First-principles data

Crystal, System, Theory, Remark, Result
Si₂H₆* → SiH₃SiH₂* + H* on Si-terminated NiSi₂(111) with 15.6 Si/nm² preadsorbed, 1.15 nm² cell, optB88-vdW//rev-vdW-DF2, the same calculation in rev-vdW-DF2 missed its lab check on clean surfaces' barriers, activation barrier relative to the adsorbed reactant 0.79 eV; transition-state energy relative to the gas-phase reactant 0.40 eV
HCOOH(ads) → COOH(ads) + H(ads) on Ru(10-15) at a CO precoverage of 8.9 nm⁻², 1.35 nm² cell, optB88-vdW//rev-vdW-DF2, "the same calculation in rev-vdW-DF2 missed its lab check on clean surfaces' barriers; the layer rearranges into a higher form than its reference, and a lower one may exist; the barrier may be too high, as the path starts above the reactants' lowest state; the search may have missed a lower arrangement of the layer", activation barrier relative to the adsorbed reactant 0.62 eV; reverse activation energy relative to the separately adsorbed products 0.68 eV
SiCl₂CH₃(ads) → CH₃(ads) + SiCl₂(ads) on W(110), -, r²SCAN+rVV10//rev-vdW-DF2, "the same calculation in rev-vdW-DF2 missed its lab check; only an estimate, as no saddle converged; further bonds break past the saddle", activation barrier relative to the adsorbed reactant 1.06 eV
reaction Ni(dmap)2* → Ni(dmap)* + dmap* on Ni/Si-terminated NiSi(111) precovered with 13.0 Si per nm², "1.54 nm² cell, dmap: 1-dimethylamino-2-propoxide", r²SCAN+rVV10//rev-vdW-DF2, the same calculation in rev-vdW-DF2 missed its lab check on clean surfaces' barriers; the search may have missed a lower arrangement of the layer, activation barrier relative to the adsorbed reactant 0.18 eV; transition-state energy relative to the gas-phase reactant -1.71 eV